Simulation summary

crystal & space group & system & theory & density of electronic states g(E) within roughly 0.4 eV on either side of the Fermi level [states/eV per atom] \\
\hline
V4C3Si & P63/mmc & Ta_V (6-fold site), 12.5% Ta & DFT-PBEsol & 0.599 \\